[r2SCAN] NiZn15 [P-6m2]: E_f = -0.05 eV atom⁻¹
[r2SCAN] Ca2Ir3O8 [R-3m]: real part of the dielectric constant at a wavelength of 633 nm = 2.7, ε2 at 633 nm = 0.07